formula; space group; case; measured; theory; remark; result
Ge₂SSe; Pmn2₁, orthorhombic; +1.6% biaxial strain parallel to (010); -; DFT (LDA); doubtful: it relaxed to a cell whose proportions differ from the given one's by over 8%; "directional harmonic mean hole mass ⟨1/mh*⟩⁻¹ 0.300 m0; strain energy 3.206 meV atom⁻¹; avg. in-plane stress (+ = tension) 1.751 GPa"
2H-gallium arsenide; -; +3% biaxial strain parallel to (112̄0); unstrained GaAs (phase not stated): hole mass = 0.082 m_e (smallest effective mass); TASK; -; directional harmonic mean hole mass ⟨1/mh*⟩⁻¹ 0.140 m0
Tl₂PdF₃Br; Amm2, orthorhombic; +6.75% shear, axes [001] and [100]; -; AM05; -; "directional harmonic mean hole mass ⟨1/mh*⟩⁻¹ 1.065 m0; strain energy 1.373 meV atom⁻¹; shear stress τ 0.285 GPa"
BeCd₂Se₂Te; P3m1, trigonal; with the lattice vectors of BeZn₂Se₂Te; -; PBEsol+SOC; -; directional harmonic mean hole mass ⟨1/mh*⟩⁻¹ 0.227 m0
CsKCa₂P₂; P4mm, tetragonal; -; -; DFT (LDA); -; directional harmonic mean hole mass ⟨1/mh*⟩⁻¹ 0.735 m0
LaYO3; P-6m2; +1.6% biaxial strain in the (0001) plane, other dimensions held; -; DFT (r2SCAN); -; "directional harmonic mean hole mass ⟨1/mh*⟩⁻¹ 1.677 m0; strain energy 6.859 meV atom⁻¹; avg. in-plane stress (+ = tension) 3.461 GPa"
AlSc₄N₅; R3̄m, rhombohedral; -; -; DFT (r2SCAN); -; directional harmonic mean hole mass ⟨1/mh*⟩⁻¹ 0.408 m0
C6H3Cl3; C2/c; at 1 GPa; -; r2SCAN+D3(BJ); -; directional harmonic mean hole mass ⟨1/mh*⟩⁻¹ 1.642 m0
Pb₄GaTaO₈; Cmmm, orthorhombic; with the lattice vectors of Ba₄GaTaO₈; -; MS0; -; directional harmonic mean hole mass ⟨1/mh*⟩⁻¹ 0.547 m0
LaAuSe2; Pnnm; -; -; DFT (PBEsol); -; directional harmonic mean hole mass ⟨1/mh*⟩⁻¹ 0.639 m0
elpasolite Cs2NaYBr6; Fm-3m; +1.6% biaxial strain in the (001) plane, other dimensions held; -; BLYP; doubtful; directional harmonic mean hole mass ⟨1/mh*⟩⁻¹ 1.642 m0
Cd₅SSeTe₃; R3m, rhombohedral; -; -; DFT (r2SCAN); -; directional harmonic mean hole mass ⟨1/mh*⟩⁻¹ 0.231 m0